{"formula": "anti-Ruddlesden-Popper Ca4Sb2O", "sg": "I4/mmm", "case": "neutral V_O, O-rich growth conditions", "xc": "r2SCAN+rVV10", "defect formation energy without geometry optimisation [eV]": 6.98, "change in total magnetic moment [μB]": 0.0}
{"formula": "AlInCu2Te4", "sg": "I-42m", "case": "neutral V_Cu, Cu-rich growth conditions", "xc": "r2SCAN+rVV10", "defect formation energy without geometry optimisation [eV]": 0.35}
{"formula": "InNi4Zr", "sg": "F-43m", "case": "neutral V_In, In-rich growth conditions", "xc": "r²SCAN", "defect formation energy without geometry optimisation [eV]": 2.27}
{"formula": "YRu4Sn6", "sg": "I-42m", "case": "neutral Sn vacancy, site 8i at 0.17 0.17 0.71, Sn-rich", "xc": "r²SCAN", "defect formation energy without geometry optimisation [eV]": 3.80, "change in total magnetic moment [μB]": 0.0}
{"formula": "GaCaN", "sg": "P4/nmm", "case": "neutral V_Ga, Ga-rich growth conditions", "xc": "r²SCAN", "defect formation energy without geometry optimisation [eV]": 3.15}
{"formula": "barium aluminum niobate", "sg": "Fm-3m", "case": "neutral V_Al, Al-rich growth conditions", "xc": "r²SCAN", "defect formation energy without geometry optimisation [eV]": 14.52, "change in total magnetic moment [μB]": 1}
{"formula": "Al4HfC4", "sg": "P-3m1", "case": "neutral V_C, Wyckoff 2d, x = 1/3, y = 2/3, z = 0.63, carbon-rich growth", "xc": "r²SCAN", "defect formation energy without geometry optimisation [eV]": 1.88}
{"formula": "Zr8C5N3", "sg": "R-3m", "case": "neutral V_Zr, Zr-rich growth conditions, 6c site at fractional coordinates (0, 0, 0.25)", "xc": "r²SCAN", "defect formation energy without geometry optimisation [eV]": 7.02, "change in total magnetic moment [μB]": 0.0}